Simulation summary

Ta3Nb2Ir15 in R-3m was studied in DFT-r2SCAN, where its bulk modulus B equals 347 GPa.
Within DFT-r2SCAN, SrVO3 in R-3m, rhombohedral is found to have a bulk modulus B of 162 GPa.